[transition-state theory on rev-vdW-DF2//r²SCAN+rVV10] (111)-oriented silicon in which every top surface atom carries one H atom, etch step (*Si)SiBr3 + HCl(g) → *SiH + SiBr3Cl(g) (HCl breaking the last Si-Si back bond), supercell cross-section 1.15 nm² (remark: r2SCAN+rVV10 missed its lab check on barriers): log10 of the forward rate per vacant site (s⁻¹) from the gas at a reactant partial pressure of 1 Torr and 25 °C = -27.6, log10 of the forward rate per vacant site (s⁻¹) from the gas at a reactant partial pressure of 1 Torr and 250 °C = -14.5, log10 of the forward rate per vacant site (s⁻¹) from the gas at a reactant partial pressure of 1 Torr and 600 °C = -7.5, log10 of the elementary-step rate constant in s⁻¹ from the adsorbed state at T = 25 °C = -21.9, log10 of the elementary-step rate constant in s⁻¹ from the adsorbed state at T = 250 °C = -7.6